First-principles data

## (0001)-oriented Zr9C3As4N3 surface [R3m, no. 160]
r2SCAN results
E_surf: 0.04 J/m2